DFT results

Q: What does MACE-MPA-0 (machine-learned potential) give for orthorhombic CrNi3 intermetallic (Pmmn, No. 59) (remark: not the ground state)?
A: The shear modulus (Hill average) is 100.8 GPa, the Young's modulus (Hill average) is 258.9 GPa, the highest zone-centre vibration of the computed cell is 267.9 cm⁻¹, the Poisson's ratio (Hill average) is 0.285, the longitudinal speed of sound in a polycrystal is 6.272 km/s and the transverse speed of sound in a polycrystal is 3.440 km/s.

Task: estimate the r²SCAN+D3(BJ) result for HfSnCl8 (P-1) (2 + 2 superlattice).
Answer: density 3.605 g/cm³, mean distance to the nearest neighbour 2.380 Å, lattice constant a 6.302 Å, lattice constant b 7.268 Å, lattice constant c 11.91 Å and mean distance from Sn to its 6 nearest neighbours 2.474 Å

Q: What does SevenNet-0 (machine-learned potential) give for MnFe3Pt2Co2 (Amm2) (remark: doubtful: it relaxed to a cell whose proportions differ from the given one's by over 8%)?
A: The highest zone-centre vibration of the computed cell is 235.0 cm⁻¹.

Q: What does r2SCAN give for a two-dimensional (2D) nanosheet of TaSTe (two monolayers in the same orientation, sulfur above sulfur)?
A: The calculated band gap is 0.00 eV.

Q: What does WC give for calcite-type manganese carbonate (remark: not the ground state)?
A: The largest spin moment on one atom is 4.173 μB.
Experiment gives MnCO3 (R-3c) an ordered moment of 5 μB (calcite, for Mn).

Q: What does PET-OMat-S (machine-learned potential) give for orthorhombic PtNiGe2 (platinum nickel germanide) (Pmc2_1, No. 26)?
A: The volume is 15.2 Å³/atom.

Q: What does HSE03 give for a two-dimensional (2D) nanosheet of BiSbSeTe2 (2L, parallel, top-layer Te over bottom-layer Se)?
A: The calculated smallest direct gap is 0.767 eV.

Task: estimate the r²SCAN+D3(BJ) result for GeS2 (Ibam).
Answer: density 2.930 g/cm³, mean distance to the nearest neighbour 2.227 Å, lattice constant a 5.939 Å, lattice constant b 8.915 Å, lattice constant c 5.855 Å and mean distance from Ge to its 4 nearest neighbours 2.227 Å
When GeS2 (orthorhombic, Fdd2) is measured, the density is 2.94 g/cm³ (single crystal).